{"compound": "bare (001) surface of C54-TiSi2", "system": "surface Ti atom (bonded to 8 Si, and to O of the adsorbate; level with the adsorbate-free surface's top heavy atom) beside intact adsorbed MeOH, coverage 0.64 per nm²", "method": "r2SCAN+rVV10", "remark": "the thin slab distorts; the surface is metastable, as it has a lower form", "shortest bond length Ti-Si [Å]": 2.56, "longest bond length Ti-Si [Å]": 2.93, "bond length Ti-O (to the adsorbate) [Å]": 2.16}